{"compound": "InGeAlTe3", "space_group": "#156", "method": "PBEsol", "energy of formation [eV/atom]": -0.22}
{"compound": "Hf2TaSn", "space_group": "#63", "method": "MS0", "density of states within about 0.2 eV of the Fermi level [states/eV per atom]": 0.738}
{"compound": "wolframite-type magnesium molybdate", "method": "HSE06", "remark": "doubtful", "hole mass (harmonic mean over directions) [m_e]": 1.469}
{"compound": "Cd2HgZn3S6", "space_group": "P3m1", "system": "+1% biaxial strain in the (10-10) plane", "method": "r²SCAN", "volume [Å³/atom]": 22.7}
{"compound": "Ta3CN2", "space_group": "Amm2", "method": "PET-OMat-S (machine-learned potential)", "volume [Å³/atom]": 11.7}
{"compound": "Zr2VC", "space_group": "#187", "method": "PBEsol", "volume [Å³/atom]": 15.7}
{"compound": "ZnPbAs2", "space_group": "#160", "method": "PET-OMat-S (machine-learned potential)", "remark": "without LO-TO splitting", "top optical phonon [cm-1]": 208}
{"compound": "Cd2HgZnS4", "space_group": "#160", "method": "r²SCAN", "volume [Å³/atom]": 24.1}